DFT results

| compound | symmetry | method | energy above hull [meV/atom] | cohesive energy [eV/atom] | density [g/cm³] |
|---|---|---|---|---|---|
| (NO2)BF4 | P21/c | r²SCAN+rVV10 | 0.0 | 4.43 | 2.34 |